crystal & space group & functional & result \\
\hline
cesium lithium molybdate & #216 & r2SCAN meta-GGA & calculated density 3.34 g/cm³; cohesion energy 5.07 eV/atom \\
Cs$_3$NiGeO$_5$ & #2 & r2SCAN+U & volume per atom 22.5 Å^3/atom \\
YF3 & Cmcm & DFT (PBE) & computed min. direct gap 7.50 eV \\
Sr$_2$NiTeO$_6$ & #2 & r2SCAN meta-GGA & formation energy per atom -2.14 eV/atom \\
Y2MnRuO7 & Imma & r2SCAN+U & total magnetic moment per atom 0.09 Bohr magnetons per atom \\
CoMnO$_2$ & #227 & r2SCAN+U & formation energy per atom -1.60 eV/atom \\
KZnMoF$_6$ & #51 & r2SCAN meta-GGA & formation energy per atom -2.71 eV/atom \\
Ti$_6$Sb$_2$H & #115 & DFT (PBEsol) & formation energy per atom -0.47 eV/atom \\